DFT results

| formula | space group | case | functional | remark | result |
|---|---|---|---|---|---|
| (001) Ti₃CuAl₂ surface | P2/m | 13.7 Å thick film | DFT-r2SCAN | - | DOS within ~0.2 eV of EF 1.102 states/eV per atom |
| CaNi₄B | P6/mmm | - | r2SCAN+SOC | - | DOS within ~0.4 eV of EF 0.894 states/eV per atom |
| Rb₂Zn₂OS₂ | C2/m | neutral missing Rb atom, 28-atom supercell, referenced to the pure elements | MACE-MPA-0 (machine-learned potential) | - | formation enthalpy 2.14 eV |
| ordered TiSnS₂.₅Se₁.₅ | Cm | neutral Sn-on-Se antisite (next to 2 Sn and 1 Ti), 24-atom supercell, referenced to the pure elements | DFT-r2SCAN | - | formation enthalpy 0.00 eV |
| Ti₂AlC | R3m | - | DFT-r2SCAN | - | cell parameter a 3.049 Å; unit cell dimension c 20.66 Å |
| Y8Ge5S | I-4 | - | r2SCAN+SOC | - | DOS within ~0.4 eV of EF 0.662 states/eV per atom |
| CaH₄O₂BrCl | Cm | - | WC | - | heat of formation -1.51 eV per atom |
| Ta3NbV2C6 | P3m1 | - | MS-PBEl | - | DOS within ~0.4 eV of EF 0.391 states/eV per atom |
| Ti₂NbZn₃ | P4/mmm | - | DFT (LDA) | - | DOS within ~0.2 eV of EF 0.958 states/eV per atom |
| HfRhCuAl | F-43m | (110) surface, 8.8 Å film | optPBE-vdW | - | DOS within ~0.2 eV of EF 0.575 states/eV per atom |
| ZrPdSn | Pnma | (100) surface, 13.0 Å film | HSE12s | - | DOS within ~0.2 eV of EF 0.384 states/eV per atom |
| (100) CsAc₂F₇ surface | Cmmm | 11.6 Å thick film | HISS+SOC | - | electron affinity (EA) 1.22 eV |
| ZnGa₂SSe₃ | P1 | neutral missing Se atom (site 2 of 3), 35-atom supercell, referenced to the pure elements | vdW-DF | doubtful: it includes the strain energy of another functional's geometry | formation enthalpy 1.99 eV |
| PbGe₂Br₆ | R3̄m | neutral missing Br atom (site 1 of 3), 36-atom supercell, referenced to the pure elements | DFT-HSE06 | doubtful: it includes the strain energy of another functional's geometry | formation enthalpy 2.38 eV |
| Ca₂Pd₂In₃ | - | (110) film, thickness ≈ 8 Å, indices referred to the ordered cell, Sr substituted for the outermost Ca | DFT-PBEsol | - | DOS within ~0.2 eV of EF 0.507 states/eV per atom |
| Ti₄CoBi₂ | C2/c | neutral missing Ti atom, 28-atom supercell, referenced to the pure elements | DFT-HSE06 | doubtful: it includes the strain energy of another functional's geometry | formation enthalpy 1.93 eV |
| (110) Mg₄Sc₅Ni surface | P4/mmm | 9.0 Å thick film | DFT-r2SCAN | - | work function Φ 3.43 eV |
| (100) RbKCdO₂ surface | I4mm | 8.0 Å thick film | DFT-PBEsol | - | electron affinity (EA) 1.57 eV |
| (010) Ca₂Fe₂Ge₂N surface | C2/m | 9.8 Å thick film | DFT-HSE06 | - | DOS within ~0.2 eV of EF 0.285 states/eV per atom |
| Pt₃Se₄Te₂ | - | neutral missing Pt atom (next to 3 Se and 3 Te) in a sheet, 27-atom supercell, referenced to the pure elements | PET-OMat-S (machine-learned potential) | - | formation enthalpy 2.62 eV |
| ordered In₀.₃₇₅Ga₀.₆₂₅N | Pm | neutral missing Ga atom (site 4 of 5), supercell of 32 atoms | DFT-r2SCAN | - | mean outward relaxation of the nearest neighbours around the defect 0.237 Å; greatest distance moved by any host atom 0.334 Å |
| La₂Ni₂Zn | Immm | - | HSE12s+SOC | - | DOS within ~0.2 eV of EF 0.554 states/eV per atom |
| Sc₃Ni₄Ge₂Si₂ | Immm | neutral Ge-on-Si antisite, supercell of 33 atoms | DFT-r2SCAN | - | mean outward relaxation of the nearest neighbours around the defect 0.048 Å; greatest distance moved by any host atom 0.052 Å |
| AuCu3In | Imma | (001) surface, 6.4 Å film | DFT-r2SCAN | - | surface formation energy 1.24 J/m2 |